Calculated properties

At the r2SCAN+rVV10 with HSE06 band edges level, Mo0.25W0.75Te2 on PtSeS (remark: this method failed a lab check: barrier for holes) shows a valence-band offset (PtSeS minus Mo0.25W0.75Te2) of -1.73 eV.
According to r2SCAN+rVV10, Al-terminated Ti3AlC2 (0001) with a TiN (001) overlayer has a work of separation W_sep of 1.52 J/m^2, a work of adhesion W_ad (at most 2γ_metal) of 1.52 J/m^2, a Young's contact angle of 98.3 ° and an interface spacing of 2.17 Å.
According to r2SCAN meta-GGA, Mn2FeAl3 in P4/mmm has a site magnetic moment (max.) of 2.83 Bohr magnetons, a magnetic polarization J of 0.44 T, an absolute value of the spin polarization at E_F of 8 % and a min(E_non-FM) − E_FM of -40 meV per magnetic atom.
At the r2SCAN+rVV10 level, orthorhombic Fe3Al2Si4 (010)/rhombohedral Bi2Se3 (0001) (remark: this method failed a lab check: work of separation) shows a work of separation W_sep of 1.47 J/m^2.
According to r2SCAN+rVV10 with HSE06 band edges, P63/mmc MnAs(10-11) on Cmcm BaPdS2(110) (remark: this method failed a lab check: a barrier's change between two metals on one substrate) has a barrier height Φ_Bn of 0.149 eV and a barrier height Φ_Bp of 1.05 eV.
According to r2SCAN+rVV10 with HSE06 band edges, orthorhombic LaScO3 (100)/cubic Si (110) has a valence-band offset (LaScO3 minus Si) of -3.38 eV and a conduction-band offset (LaScO3 minus Si) of 1.35 eV. When the interface of Si with LaScO3 is measured, the valence band offset is 2.5 eV (Si's edge is the higher, film, internal photoemission). When the interface of Si with LaScO3 (amorphous) is measured, the conduction band offset is 2 eV (LaScO3's edge is the higher, film, internal photoemission and photoconductivity).
According to r2SCAN+rVV10 with HSE06 band edges, tetragonal MgF2 (110)/cubic Si (111), coincidence cell 3 has a valence-band offset (MgF2 minus Si) of -6.41 eV and a conduction-band offset (MgF2 minus Si) of 2.11 eV.
According to r2SCAN+rVV10 with HSE06 band edges, HfSe2 on MoTe2 has a conduction-band offset (HfSe2 minus MoTe2) of -0.952 eV.
According to r2SCAN+rVV10, I41/amd Sn(100) on I-42d ZnSnAs2(110), fit 3 (remark: this method failed a lab check: work of separation) has a work of separation W_sep of 0.869 J/m^2.
At the r2SCAN+rVV10 level, cubic ZrN (100)/tetragonal TeO2 (101) (remark: this method failed a lab check: work of separation) shows a work of separation W_sep of 2.29 J/m^2.
At the r2SCAN+rVV10 with HSE06 band edges level, cubic Xe (100)/sodalite-type Ca4Al6O13 (100) shows a valence-band offset (Xe minus Ca4Al6O13) of -1.92 eV and a conduction-band offset (Xe minus Ca4Al6O13) of -0.546 eV.
At the r2SCAN+rVV10 level, face-centered cubic Pd (110)/orthorhombic ScAlN2 (110) [wurtzite (10-10)] shows a closest atomic contact across the interface of 2.07 Å and an interface dipole of 1.22 eV.
According to r2SCAN+rVV10, rhombohedral CuAlO2 (01-12)/tetragonal AgGaS2 (101), coincidence cell 2 has a work of separation W_sep of 0.610 J/m^2, a closest atomic contact across the interface of 1.95 Å and an interface dipole of -0.343 eV.
According to r2SCAN meta-GGA, Mn5Ge in Cmmm has a volumetric mass density of 6.52 g cm⁻³, an energy relative to competing phases of 23 meV per atom, a cohesion energy of 3.42 eV atom⁻¹ and a density of states at the Fermi level of 0.56 per eV per atom.
At the HSE06 + SOC level, the junction between CdS1−xTex (x = 0.0625) and Cd0.1875Mg0.8125S0.75Te0.25 grown on Cd0.8125Mg0.1875S(001) shows a conduction-band offset (Cd0.1875Mg0.8125S0.75Te0.25 minus CdS0.9375Te0.0625) of 1.06 eV, a valence-band offset (CdS0.9375Te0.0625 minus Cd0.1875Mg0.8125S0.75Te0.25) of -0.189 eV, a calculated energy gap of CdS0.9375Te0.0625 of 1.76 eV and a calculated energy gap of Cd0.1875Mg0.8125S0.75Te0.25 of 2.64 eV.
According to r2SCAN+rVV10 with HSE06 band edges, the orthorhombic NbB (010)/α-Ge3N4 (10-10) interface (remark: this method failed a lab check: a barrier's change between two metals on one substrate) has a barrier height Φ_Bn of 1.14 eV and a barrier height Φ_Bp of 2.68 eV.
At the r2SCAN+rVV10 level, the Pt3Sn (111)/single-layer GeSe contact (remark: the sheet didn't stay whole) shows an unrelaxed work of adhesion of 1.92 J/m^2, an interface distance d of 2.59 Å, a WF of the contact of 5.25 eV and a VL shift on addition of the two-dimensional layer of -0.464 eV.
According to r2SCAN+rVV10, Fm-3m La(111) on R-3m Bi2Te2S(0001) (remark: this method failed a lab check: work of separation) has a work of separation W_sep of 1.79 J/m^2.
At the r2SCAN+rVV10 with HSE06 band edges level, orthorhombic Ba3P4 (010)/tetragonal SnO2 (100) shows a valence-band offset (Ba3P4 minus SnO2) of 3.25 eV and a conduction-band offset (Ba3P4 minus SnO2) of 1.47 eV.
At the r2SCAN+rVV10 level, orthorhombic SiS2 (100)/cubic InSb (111)A shows a work of separation W_sep of 0.150 J/m^2, a closest atomic contact across the interface of 3.20 Å and an interface dipole of -0.179 eV.
At the r2SCAN+rVV10 with HSE06 band edges level, the orthorhombic Ni2Si (001)/monoclinic BaBiO3 (111) interface (remark: this method failed a lab check: a barrier's change between two metals on one substrate) shows a barrier height Φ_Bn of 0.0577 eV and a barrier height Φ_Bp of 0.530 eV.
According to r2SCAN+rVV10, P4/mmm FePd(101) on P63/mmc Mg(0001) has a work of separation W_sep of 2.52 J/m^2, a closest atomic contact across the interface of 2.49 Å and a junction contact potential of 0.761 eV.
According to r2SCAN+rVV10, P63/mmc Zn(0001) on Pa-3 PdSb2(111) has a closest atomic contact across the interface of 2.50 Å.
At the r2SCAN+rVV10 level, α-Li2O (111)/orthorhombic LaGaO3 (110) shows a work of separation W_sep of 0.839 J/m^2, a closest atomic contact across the interface of 1.91 Å and an interface dipole of -0.544 eV.
According to r2SCAN+rVV10 with HSE06 band edges, half-Heusler NbFeSb (110)/orthorhombic Sc2S3 (001) has a valence-band offset (NbFeSb minus Sc2S3) of 1.02 eV and a conduction-band offset (NbFeSb minus Sc2S3) of 0.347 eV.
At the r2SCAN+rVV10 level, hexagonal Nb3Se4 (10-10)/monoclinic TiO (201) shows a work of separation W_sep of 1.75 J/m^2, a closest atomic contact across the interface of 2.02 Å and a junction contact potential of 0.731 eV.
According to r2SCAN+rVV10, P63/mmc Ti2AlN(0001) on P63/mmc Ta2GaC(0001) has a work of separation W_sep of 5.95 J/m^2, a closest atomic contact across the interface of 3.00 Å and a junction contact potential of -0.161 eV.
At the r2SCAN meta-GGA level, amorphous Ti0.9Hf0.1O2 on 4H-SiC (remark: a learned potential made the glass) shows a density of the insulating layer of 3.81 g cm⁻³ and an optical dielectric constant of the insulator of 4.64.
At the r2SCAN+rVV10 level, cubic NaBr (100)/trigonal MgAl2C2 (0001) shows a work of separation W_sep of 0.292 J/m^2, a closest atomic contact across the interface of 3.10 Å and an interface dipole of -0.126 eV.
According to r2SCAN+rVV10 with HSE06 band edges, Cc Cu2GeS3(010) on F-43m TiNiSn(110), fit 2 has a valence-band offset (Cu2GeS3 minus TiNiSn) of -0.250 eV and a conduction-band offset (Cu2GeS3 minus TiNiSn) of 0.385 eV.
At the r2SCAN+rVV10 level, cubic RuAl (110)/fcc Cu (110), coincidence cell 4 shows a work of separation W_sep of 3.76 J/m^2, a closest atomic contact across the interface of 2.44 Å and a junction contact potential of 0.234 eV.
According to r2SCAN+rVV10, P63/mmc NbSe2(0001) on P4/nmm BaHCl(001) has a closest atomic contact across the interface of 3.37 Å and an interface dipole of 0.0663 eV.